Calculated properties

| crystal | system | theory | remark | result |
|---|---|---|---|---|
| isolated slab with 6 metal-atom layers built from bulk P21/c Hf0.5Zr0.5O2 in the (001) orientation | Hf and Zr in alternate planes, 2×1 cell, bare, doped with 2 Nd for Hf and 1 O vacancy per 53 Å² cell, dopants in the outermost cation layer at the face with the lower vacuum level before doping | one-shot HSE06 on r2SCAN+rVV10 orbitals and geometries | not checked against measurements; includes a lasting rearrangement of the host | solution energy (taking up hexagonal Nd2O3 and giving off monoclinic HfO2) -0.500 eV per Nd |
| isolated slab with 6 metal-atom layers built from bulk P21/c HfO2 in the (001) orientation | 2×1 cell, bare, doped with 2 Nd for Hf and 1 O vacancy per 53 Å² cell, dopants in the middle layers | one-shot HSE06 on r2SCAN+rVV10 orbitals and geometries | not checked against measurements; the doped film is only metastable | solution energy (taking up hexagonal Nd2O3 and giving off monoclinic HfO2) 0.828 eV per Nd |
| a free-standing (101) film of 6 cation layers cut from anatase (I41/amd) TiO2 | 2×1 cell, bare, doped with 2 Nd for Ti and 1 O vacancy per 39 Å² cell, dopants in the outermost cation layer | PBEsol on r2SCAN+rVV10 geometries | not checked against measurements | solution energy (taking up hexagonal Nd2O3 and giving off rutile TiO2) 0.541 eV per Nd; change on doping in the vacuum-level step (face near the dopants minus far face) -1.72 eV |